Q: What does DFT-r2SCAN give for NiIr2Ga3 (P4/mmm)?
A: The modulus of the iridium nuclear quadrupole coupling e²Qq/h is 113 MHz and the highest NQR transition frequency for Ir is 56.5 MHz.